Simulation summary

ordered Cs0.25K0.25Na0.5 (P4/mmm)
functional: DFT-PBE
electronic density of states near the Fermi level (within about 0.4 eV): 0.682 states/eV per atom
mixing enthalpy with respect to P4/mmm CsK3 and P4/mmm CsNa3: -4.804 meV atom⁻¹

Ge2SiC (P3m1)
functional: DFT-PBEsol
electronic density of states near the Fermi level (within about 0.4 eV): 0.187 states/eV per atom

titanium niobium germanide (TiNbGe2) (Cmmm), Ta_{Ti}, Ta doping level: 12.5%
functional: DFT (r2SCAN)
electronic density of states near the Fermi level (within about 0.4 eV): 0.500 states/eV per atom

CoNiB (Ima2), neutral O interstitial, 24-atom cell
functional: DFT (r2SCAN)
electronic density of states near the Fermi level (within about 0.4 eV): 0.648 states/eV per atom
spin polarization near the Fermi level: -29.02 %
net spin magnetization integrated over the cell: 7.277 Bohr magnetons
maximum local spin moment: 1.105 Bohr magnetons

LiCo3Fe3Si2Ge2 (R3m)
functional: rSCAN
electronic density of states near the Fermi level (within about 0.4 eV): 0.602 states/eV per atom
spin polarization near the Fermi level: -38.61 %
maximum local spin moment: 2.399 Bohr magnetons

In3P2As (P-3m1), Cd_{In} (next to 3 As and 3 P), Cd doping level: 8.33%
functional: DFT (r2SCAN)
electronic density of states near the Fermi level (within about 0.4 eV): 0.461 states/eV per atom

molybdenum cobalt silicide (MoCoSi) (F-43m), neutral Si_{Mo}, 24-atom supercell
functional: DFT-PBE
remark: doubtful
electronic density of states near the Fermi level (within about 0.4 eV): 0.885 states/eV per atom

Sc4COCl4, neutral C_{Cl} (site 1 of 2) in a sheet, 20-atom supercell
functional: DFT-PBEsol
remark: doubtful
electronic density of states near the Fermi level (within about 0.4 eV): 0.181 states/eV per atom

InGaTe2 (R-3m), Zn substituting for In, 1 in 7
functional: DFT-PBEsol
electronic density of states near the Fermi level (within about 0.4 eV): 0.322 states/eV per atom

bcc Sr
functional: WC
electronic density of states near the Fermi level (within about 0.4 eV): 1.339 states/eV per atom

famatinite Cu3SbS4 (I-42m)
functional: DFT-PBEsol
electronic density of states near the Fermi level (within about 0.4 eV): 0.313 states/eV per atom

Fe2Pt3Ni3 (P4mm)
functional: vdW-DF-cx
electronic density of states near the Fermi level (within about 0.4 eV): 1.026 states/eV per atom
spin polarization near the Fermi level: -49.36 %
maximum local spin moment: 3.073 Bohr magnetons